First-principles data

According to r²SCAN, Zr migration by the vacancy mechanism in Ti5Si3 (P63/mcm) (on Ti's site, paired with a vacancy of Ti) (remark: not checked against measurements; a structure wasn't relaxed in its final electronic state; activation energies built on it missed their lab check) has an activation energy for migration in the [001] direction of 2.94 eV, an upper limit on the migration energy for diffusion in all three dimensions of 3.88 eV and a maximum saddle-point energy of the dopant-moving jumps, with the lowest dopant–vacancy pair as zero of 2.74 eV.
At the r²SCAN level, migration of the palladium interstitial in zinc oxide (path: the lowest for long-range travel within one plane, charge +1) (remark: not checked against measurements) shows a migration barrier of 0.52 eV.
At the r²SCAN level, migration of the complex of substitutional S and a vacancy on Al sites along the Σ3 (112) symmetric tilt grain boundary about [1-10] in CsCl-structured RuAl (remark: not checked against measurements; the defect's lowest form includes an antisite, and might come apart; a lower path may exist) shows an energy barrier to migration along [1-10] of 2.64 eV and an energy barrier to migration along [11-1] of 3.56 eV.
According to RPBE on r2SCAN geometries, aluminum diffusion via vacancies in orthorhombic dinickel silicide (Pnma, no. 62) (at a Ni lattice site with a paired Ni vacancy, cell axes ordered b < a < c) (remark: not checked against measurements; activation energies built on it missed their lab check) has an activation energy for migration in the [100] direction of 1.23 eV, an upper limit on the migration energy for diffusion in all three dimensions of 1.40 eV and a maximum saddle-point energy of the dopant-moving jumps, with the lowest dopant–vacancy pair as zero of 0.98 eV.
At the RPBE level, diffusion of the pair of substitutional Mg and a vacancy on Si sites along the Σ11 (113)[1-10] symmetric tilt grain boundary in fluorite NiSi2 (remark: not checked against measurements) shows an energy barrier to migration along [1-10] of 1.97 eV, an energy barrier to migration along [33-2] of 2.58 eV, a lowest activation energy for migration along the boundary minus that in the bulk of 0.78 eV and a migration barrier in the easiest direction minus the bulk's, plus the segregation energy of -0.58 eV.
According to optB86b-vdW on r2SCAN geometries, tantalum diffusion via vacancies in orthorhombic iridium monosilicide (Pnma, no. 62) (at an Ir lattice site with a paired Ir vacancy, cell axes ordered b < a < c) (remark: not checked against measurements; an upper bound; activation energies built on it missed their lab check) has an activation energy for migration in the [010] direction of 3.09 eV, an upper estimate of the hopping barrier for two-dimensional migration within the (100) plane of 3.46 eV, an upper limit on the migration energy for diffusion in all three dimensions of 3.56 eV and a maximum saddle-point energy of the dopant-moving jumps, with the lowest dopant–vacancy pair as zero of 3.09 eV.
At the r²SCAN level, Mg migration by the vacancy mechanism in wurtzite BeO (P63mc) (path: the lowest for long-range travel within one plane, on Be's site, paired with a vacancy of Be, charge -2) (remark: not checked against measurements) shows a migration barrier of 1.72 eV.
At the PBEsol on r2SCAN geometries level, potassium diffusion via vacancies in trigonal diniobium nitride (P-31m, no. 162) (on the Nb sublattice, in a pair with one Nb vacancy) (remark: not checked against measurements; activation energies built on it missed their lab check) shows a migration barrier within the (001) plane of 4.59 eV, an upper limit on the migration energy for diffusion in all three dimensions of 4.80 eV and a maximum saddle-point energy of the dopant-moving jumps, with the lowest dopant–vacancy pair as zero of 4.00 eV.
At the r²SCAN level, rhodium diffusion via vacancies in tetragonal Ru2Al3 (I4/mmm, no. 139) (Rh substituting for Al together with an Al vacancy as the initial state, whose lowest-energy solute-vacancy complex places Rh on an Ru site) (remark: not checked against measurements; an upper bound; activation energies built on it missed their lab check) shows a migration barrier within the (001) plane of 1.54 eV, an upper limit on the migration energy for diffusion in all three dimensions of 3.53 eV and a maximum saddle-point energy of the dopant-moving jumps, with the lowest dopant–vacancy pair as zero of 1.44 eV.
According to r²SCAN, ruthenium diffusion via vacancies in cubic IrAl (Pm-3m, no. 221) (Ru substituting for Al together with an Al vacancy as the initial state, whose lowest-energy solute-vacancy complex places Ru on an Ir site) (remark: not checked against measurements; the ideal crystal is unstable in this method; an upper bound; activation energies built on it missed their lab check) has a migration barrier in all three dimensions of 2.08 eV and a maximum saddle-point energy of the dopant-moving jumps, with the lowest dopant–vacancy pair as zero of 1.87 eV.
According to PBEsol, Te migration by the vacancy mechanism in C (Fd-3m) (path: the lowest for long-range travel, on C's site, paired with a vacancy of C, charge 0) (remark: depends on the cell's size) has a migration barrier of 10.10 eV.
According to PBEsol on r2SCAN geometries, tin diffusion via vacancies in cubic RuTi (Pm-3m, no. 221) (on the Ru sublattice, in a pair with one Ru vacancy) (remark: not checked against measurements; a structure wasn't relaxed in its final electronic state; an upper bound; activation energies built on it missed their lab check) has a migration barrier in all three dimensions of 4.11 eV and a maximum saddle-point energy of the dopant-moving jumps, with the lowest dopant–vacancy pair as zero of 1.37 eV.
At the r²SCAN level, cadmium diffusion via vacancies in hexagonal tungsten carbide (P-6m2, no. 187) (on the C sublattice, in a pair with one C vacancy) (remark: not checked against measurements; an upper bound; activation energies built on it missed their lab check) shows a migration barrier within the (001) plane of 3.35 eV, an upper limit on the migration energy for diffusion in all three dimensions of 4.98 eV and a maximum saddle-point energy of the dopant-moving jumps, with the lowest dopant–vacancy pair as zero of 1.74 eV.
According to r²SCAN, iridium diffusion via vacancies in orthorhombic rhodium silicide (Pnma, no. 62) (solute Ir substituted for Si plus an Si vacancy as the starting pair, whose minimum-energy configuration has Ir on the Rh site, b < a < c) (remark: not checked against measurements; activation energies built on it missed their lab check) has an activation energy for migration in the [010] direction of 0.91 eV, an upper limit on the migration energy for diffusion in all three dimensions of 1.73 eV and a maximum saddle-point energy of the dopant-moving jumps, with the lowest dopant–vacancy pair as zero of 0.91 eV.
According to r²SCAN, tungsten diffusion via vacancies in cubic zirconium carbide (Fm-3m, no. 225) (on the Zr sublattice, in a pair with one Zr vacancy) (remark: not checked against measurements; a lower path may be missing; activation energies built on it missed their lab check) has a migration barrier in all three dimensions of 6.00 eV and a maximum saddle-point energy of the dopant-moving jumps, with the lowest dopant–vacancy pair as zero of 6.00 eV.
According to PBEsol on r2SCAN geometries, nickel diffusion via vacancies in cubic purple plague (Fm-3m, no. 225) (on the Al sublattice, in a pair with one Al vacancy) (remark: not checked against measurements; an upper bound; activation energies built on it missed their lab check) has a migration barrier in all three dimensions of 0.95 eV and a maximum saddle-point energy of the dopant-moving jumps, with the lowest dopant–vacancy pair as zero of 0.95 eV.
According to optB86b-vdW on r2SCAN geometries, scandium diffusion via vacancies in cubic hafnium carbide (Fm-3m, no. 225) (on the Hf sublattice, in a pair with one Hf vacancy) (remark: not checked against measurements; a lower path may be missing; activation energies built on it missed their lab check) has a migration barrier in all three dimensions of 5.53 eV and a maximum saddle-point energy of the dopant-moving jumps, with the lowest dopant–vacancy pair as zero of 5.53 eV.
At the r²SCAN level, gallium diffusion via vacancies in orthorhombic zirconium disilicide (Cmcm, no. 63) (on Si's site, paired with a Si vacancy, axes c < a < b) (remark: not checked against measurements; activation energies built on it missed their lab check) shows a migration barrier within the (010) plane of 1.34 eV, an upper limit on the migration energy for diffusion in all three dimensions of 1.86 eV and a maximum saddle-point energy of the dopant-moving jumps, with the lowest dopant–vacancy pair as zero of 1.00 eV.
At the r²SCAN level, lanthanum diffusion via vacancies in hexagonal tantalum diboride (P6/mmm, no. 191) (on the Ta sublattice, in a pair with one Ta vacancy) (remark: not checked against measurements; the ideal crystal is unstable in this method; activation energies built on it missed their lab check) shows a migration barrier within the (001) plane of 5.86 eV, an upper limit on the migration energy for diffusion in all three dimensions of 8.92 eV and a maximum saddle-point energy of the dopant-moving jumps, with the lowest dopant–vacancy pair as zero of 3.87 eV.
According to optB86b-vdW on r2SCAN geometries, rhodium diffusion via vacancies in cubic tantalum carbide (Fm-3m, no. 225) (on the Ta sublattice, in a pair with one Ta vacancy) (remark: not checked against measurements; activation energies built on it missed their lab check) has a migration barrier in all three dimensions of 4.71 eV and a maximum saddle-point energy of the dopant-moving jumps, with the lowest dopant–vacancy pair as zero of 2.23 eV.
According to DD-PBE0, diffusion of the O vacancy along the (100) twin boundary in monoclinic HfO2 (charge 0) (remark: the same calculation in r2SCAN missed its lab check; not relaxed in its magnetic state) has an energy barrier to migration along [001] of 1.94 eV, a lowest activation energy for migration along the boundary minus that in the bulk of -0.14 eV and a migration barrier in the easiest direction minus the bulk's, plus the segregation energy of -0.13 eV.
At the RPBE level, diffusion of the Ti vacancy along the Σ3 (111)[1-10] symmetric tilt grain boundary in rock-salt TiN (remark: not checked against measurements) shows an energy barrier to migration along [1-10] of 3.02 eV, an energy barrier to migration along [11-2] of 3.02 eV, a lowest activation energy for migration along the boundary minus that in the bulk of -0.51 eV and a migration barrier in the easiest direction minus the bulk's, plus the segregation energy of -0.43 eV.
At the r²SCAN level, Au migration by the vacancy mechanism in Ta2AlC (P63/mmc) (on Al's site, paired with a vacancy of Al) (remark: not checked against measurements; activation energies built on it missed their lab check) shows a migration barrier within the (001) plane of 0.63 eV and a maximum saddle-point energy of the dopant-moving jumps, with the lowest dopant–vacancy pair as zero of 0.42 eV.
At the RPBE on r2SCAN geometries level, copper diffusion via vacancies in cubic trimolybdenum silicide (Pm-3n, no. 223) (on the Mo sublattice, in a pair with one Mo vacancy) (remark: not checked against measurements; an upper bound; activation energies built on it missed their lab check) shows a migration barrier in all three dimensions of 2.17 eV and a maximum saddle-point energy of the dopant-moving jumps, with the lowest dopant–vacancy pair as zero of 0.91 eV.
At the RPBE level, diffusion of the pair of substitutional Ag and a vacancy on Ni sites along the Σ5 (310)[001] symmetric tilt grain boundary in CsCl-type NiAl (remark: not checked against measurements; a path might leave an antisite behind; a lower path may exist) shows an energy barrier to migration along [1-30] of 3.63 eV, a lowest activation energy for migration along the boundary minus that in the bulk of -0.43 eV and a migration barrier in the easiest direction minus the bulk's, plus the segregation energy of -1.87 eV.
According to RPBE on r2SCAN geometries, migration of the magnesium interstitial in hexagonal niobium disilicide (P6222, no. 180) (remark: not checked against measurements) has an activation energy for migration in the [001] direction of 0.93 eV, a migration barrier in all three dimensions of 1.14 eV and a transition-state solution energy of Mg, highest saddle, vs. elemental bulk Mg of 5.34 eV.
According to optB86b-vdW on r2SCAN geometries, gallium diffusion via vacancies in orthorhombic titanium disilicide (Cmcm, no. 63) (Si-site substitution plus Si vacancy, a < c < b cell convention) (remark: not checked against measurements; activation energies built on it missed their lab check) has an activation energy for migration in the [100] direction of 0.63 eV, an upper estimate of the hopping barrier for two-dimensional migration within the (010) plane of 0.64 eV, an upper limit on the migration energy for diffusion in all three dimensions of 1.78 eV and a maximum saddle-point energy of the dopant-moving jumps, with the lowest dopant–vacancy pair as zero of 0.38 eV.
At the HSE06 level, Ti migration by the interstitial mechanism in cubic BAs (F-43m) (path: the lowest for long-range travel, charge +1) (remark: a change of spin could lower the barrier; not checked against measurements) shows a migration barrier of 3.42 eV, an activation volume for migration (positive when the barrier increases with pressure) of 6.3 Å3, a minimum ∂E_m/∂ε_biax over orientations, (001) plane, tensile strain positive of -94 meV/%, a dE_m/dε for in-plane biaxial strain, (001) plane (ε > 0 in tension, max. over orientations) of -71 meV/%, a min. dE_m/dε over orientations (uniaxial stress ∥ [110], tensile ε > 0) of -121 meV/% and a max. dE_m/dε over orientations (uniaxial stress ∥ [110], tensile ε > 0) of 52 meV/%.
According to RPBE on r2SCAN geometries, Sb migration by the vacancy mechanism in W2C (P-31m) (on W's site, paired with a vacancy of W) (remark: not checked against measurements; activation energies built on it missed their lab check) has a migration barrier within the (001) plane of 3.67 eV, an upper limit on the migration energy for diffusion in all three dimensions of 3.86 eV and a maximum saddle-point energy of the dopant-moving jumps, with the lowest dopant–vacancy pair as zero of 3.67 eV.
According to PBEsol on r2SCAN geometries, migration of the gallium interstitial in hexagonal titanium diboride (P6/mmm, no. 191) (remark: not checked against measurements) has a migration barrier within the (001) plane of 2.89 eV, a migration barrier in all three dimensions of 3.06 eV, an E_int − E_min, with E_int for the true interstitial and E_min for the lowest-energy form, on a host site of 2.55 eV and a migration barrier for purely interstitial diffusion, without occupying a host lattice site of 0.34 eV.
According to RPBE on r2SCAN geometries, migration of the gallium interstitial in trigonal divanadium nitride (P-31m, no. 162) (remark: not checked against measurements) has a migration barrier within the (001) plane of 1.72 eV, a migration barrier in all three dimensions of 2.62 eV and a transition-state solution energy of Ga, highest saddle, vs. elemental bulk Ga of 6.65 eV.
According to r²SCAN, osmium diffusion via vacancies in hexagonal molybdenum monocarbide (P-6m2, no. 187) (on the Mo sublattice, in a pair with one Mo vacancy) (remark: not checked against measurements; activation energies built on it missed their lab check) has an activation energy for migration in the [001] direction of 3.39 eV, an upper limit on the migration energy for diffusion in all three dimensions of 4.20 eV and a maximum saddle-point energy of the dopant-moving jumps, with the lowest dopant–vacancy pair as zero of 2.77 eV.